First-principles data

Compound  Space group  Theory  Mixing energy relative to V₂Mn₃ and V₂Os₃ in the I4/mmm structure [meV/atom]
V₄MnOs₅  Amm2, orthorhombic  RPA@r²SCAN  -31.62